formula, case, functional, remark, result
bare RuAl(110), "surface Ru atom (bonded to H, 6 Al and 4 Ru, and to C of the adsorbate; level with the adsorbate-free surface's top heavy atom) beside reacted Sn(NMe2)4 (split into C6H18N3Sn (on Al and Ru) and C2H6N (on Al and Ru)), coverage 1.00 per nm²", r2SCAN ΔSCF on r2SCAN+rVV10 geometries, "its lab check passed, but had no case like this; its calibration, in a metal, may not carry over; other products may be lower", binding energy Eb of the ruthenium 3d5/2 level with respect to the Fermi energy after calibration to one experimental line 278.57 eV
"hydroxylated monoclinic HfO2(-111), with 2.3 terminal OH and 2.3 bridging OH per nm²", "C atom (bonded to 2 H, C and Ga, and to Hf of the surface) of intact adsorbed GaEt3, coverage 0.76 per nm²", r2SCAN ΔSCF on r2SCAN+rVV10 geometries, "its lab check passed, but had no case like this", BE(C 1s) relative to E_vac of the surface prior to adsorption (single-line experimental calibration) 288.29 eV
"C2H4 adsorbed on hydroxylated rutile SnO2(110), with 4.7 terminal OH and 4.7 bridging OH per nm²", 0.78 intact molecules per nm², r2SCAN+rVV10, -, "energy cost of deforming the surface to its adsorbed geometry 0.04 eV; adsorbate contribution to the deformation energy 0.00 eV; interaction energy (E_int) of the distorted fragments, adsorbate and surface -0.33 eV; nonlocal dispersion contribution to the adsorption energy -0.16 eV; ΔE_ZPE on adsorption 0.03 eV; largest harmonic wavenumber of the adsorbed species 3222 cm^-1"
AlHBr2_ads → AlBr2_ads + H_ads on aluminum-terminated Al3Ti(110), -, RPBE//rev-vdW-DF2, this method puts whole depositions too far uphill, reaction energy at infinite separation of the adsorbed species 0.07 eV